Computed values

Compound	Space group	Case	Method	Remark	Result	experiment
tetragonal CuPd3Pt2	#123	(101) surface plane, 10.7 Å film	r2SCAN meta-GGA	-	surface energy per unit area 1.81 J/m^2	-
Mg2Ta2Ir3	R-3m	Pt substituting for Ir (11-fold site), 1 in 12	r2SCAN+SOC	-	N(E) within ~0.4 eV of E_F 0.334 states/eV per atom	-
triclinic Zn2CaSrAs3	#2	neutral Ca vacancy, 28-atom cell, from the pure elements	SevenNet-0 (machine-learned potential)	-	defect formation energy 3.16 eV	-
YScIn2N4	I4/mmm	neutral N vacancy (next to 4 In, 1 Sc and 1 Y), 32-atom cell, from the pure elements	HSE06 hybrid DFT	doubtful: it includes the strain energy of another functional's geometry	defect formation energy 1.97 eV	-
orthorhombic hafnium monoboride	#63	(100) surface plane, 10.5 Å film	HSE06 hybrid DFT	-	N(E) within ~0.2 eV of E_F 0.307 states/eV per atom	-
MnGaAl2	I4/mmm	(100) surface, 3.7 Å film	DFT (PBEsol)	-	total magnetic moment per atom 0.22 μB/atom	-
monoclinic Al6AuPd5	#10	neutral Pd vacancy (site 2 of 3), 24-atom cell, from the pure elements	DFT-LDA	doubtful: it includes the strain energy of another functional's geometry	defect formation energy 2.01 eV	-
Cd2HgS3	Cmc21	-	PET-OMat-S (machine-learned potential)	-	VRH shear modulus G 16.69 GPa; aggregate Young's modulus Y (VRH) 45.24 GPa; Poisson's ratio (Voigt–Reuss–Hill average) 0.355; polycrystalline longitudinal sound velocity 3.687 km s⁻¹; shear sound speed (polycrystalline) 1.749 km s⁻¹; elastic-constant Debye temperature T_D 196.6 K	-
rhombohedral YLaS2	#166	neutral S vacancy, 28-atom cell	r2SCAN meta-GGA	-	average nearest-neighbor outward relaxation at the defect site 0.033 angstrom; maximum host-atom displacement Δr_max 0.038 angstrom	-
trigonal K3H2F	#164	-	HISS	-	elastic tensor component C44 14.76 GPa; Poisson's ratio (Voigt–Reuss–Hill average) 0.220; polycrystalline longitudinal sound velocity 4.564 km s⁻¹; shear sound speed (polycrystalline) 2.735 km s⁻¹; elastic-constant Debye temperature T_D 326.1 K	-
monoclinic Zn2Mg3CdTe6	#8	-	DFT (PBEsol)	-	E_f -0.59 eV per atom	-
La5B2N4O2	P-1	S substituting for O, 1 in 4	DFT (PBEsol)	-	N(E) within ~0.4 eV of E_F 0.248 states/eV per atom	-
orthorhombic Ge2TiSiO8	#47	-	r2SCAN meta-GGA	-	average electron effective mass 0.96 m0	-
tetragonal Zn2CdSeTe2	#119	neutral Se vacancy, 30-atom cell, from the pure elements	r2SCAN meta-GGA	-	defect formation energy 3.44 eV	-
tetragonal Ga3NiSr	#107	-	DFT (PBEsol)	-	elastic tensor component C33 117.3 GPa; elastic tensor component C44 41.73 GPa; Poisson's ratio (Voigt–Reuss–Hill average) 0.287	-
hexagonal PdTiGe	#189	substitutional Fe on the Pd site, 1 in 9	r2SCAN meta-GGA	-	substitution energy 0.63 eV	-
Sr2ZrTaO6	Fm-3m	-	HSE06 hybrid DFT	-	calculated band gap 0.00 eV	-
tetragonal SnZn4Ag3Sr2	#115	neutral Ag vacancy (4-fold site), 30-atom cell	r2SCAN meta-GGA	-	N(E) within ~0.4 eV of E_F 0.423 states/eV per atom	-
orthorhombic TaCa2Na3O6	#70	(001) surface plane, 9.8 Å film	r2SCAN meta-GGA	-	calculated band gap 3.19 eV	-
orthorhombic Cu2GeS2Te	#44	-	DFT (PBEsol)	-	cell volume per atom 20.4 Å³ per atom	-
cubic uranium trisilicide	#221	(111) surface plane, 11.5 Å film	r2SCAN meta-GGA	-	average nearest-neighbour interatomic distance 2.679 angstrom; film thickness (nucleus to nucleus) 9.184 angstrom; closest atom–atom distance 2.487 angstrom	-
trigonal BiGaRbH	#156	-	r2SCAN+SOC	-	calculated energy of the lowest unoccupied state relative to the highest occupied state 0.000 eV	-
LiTaO3	Cmcm	N substituting for O (next to 2 Li and 1 Ta), 1 in 18	HSE06@PBE	doubtful	calculated largest gap near E_F 2.333 eV	undoped LiTaO3 (R3c): band gap 4.7 eV
tetragonal AlAg7	#139	(100) surface plane, 10.1 Å film	PET-OMat-S (machine-learned potential)	-	surface energy per unit area 0.86 J/m^2	-